* rhombohedral WSSe (#160), nanosheet, 1-layer: DFT (LDA) (remark: doubtful) CBM depth below vacuum 3.60 eV